DFT results

monoclinic HfO2 (P21/c), Ir on Hf's site, net spin 1 μB at charge -4 and 0 μB at charge -5, in a metastable form at charge -4; r²SCAN (remark: it has rearranged away from the named sites; one charge is never the lowest (negative U); the host also self-traps holes; such barriers missed their lab check, and real ones can be far lower); non-radiative hole-capture barrier by Marcus theory, starting from charge state -5: 1.58 eV
elemental silicon (Si), substitutional Nb dopant, net spin 0 μB at charge +1 and 1 μB at charge 0; DD-r2SCAN (remark: other motions may carry the capture; one vibration describes it poorly; such barriers missed their lab check, and real ones can be far lower); Marcus barrier for electron capture in charge state +1: 0.20 eV
gallium mononitride (GaN), Be dopant on a Ga site, net spin 1 μB at charge 0 and 0 μB at charge -1; HISS (remark: this level is far from its measurements; from an extrapolated curve; such barriers missed their lab check, and real ones can be far lower); Marcus barrier for electron capture in charge state 0: 0.71 eV; classical barrier to hole trapping by the defect in charge state -1, from configuration-coordinate curves: 0.04 eV; non-radiative hole-capture barrier by Marcus theory, starting from charge state -1: 0.03 eV
α-quartz silicon(IV) oxide (P3_221), Zn dopant on a Si site, net spin 1 μB at charge +1 and 0 μB at charge 0, in a metastable form at charge +1; DD-r2SCAN (remark: it has rearranged away from the named sites; the same atoms are lower as another defect; one vibration describes it poorly; such barriers missed their lab check, and real ones can be far lower); non-radiative hole-capture barrier by Marcus theory, starting from charge state 0: 0.09 eV